Calculated properties

| compound | space group | theory | result |
|---|---|---|---|
| La8CoNiIr2 | Cmmm | DFT (r2SCAN) | net magnetic moment μ 0.00 Bohr magnetons per atom |
| scheelite VEuO4 | - | DFT (r2SCAN) | 5d orbital population per Eu atom (occupied states) 1.1; Eu 5d-band center vs. VBM (occupied states) -3.11 eV; 4f orbital population per Eu atom (occupied states) 6.2; Eu 4f-band center vs. VBM (occupied states) -0.97 eV; 3d orbital population per V atom (occupied states) 2.9; V 3d-band center vs. VBM (occupied states) -3.37 eV |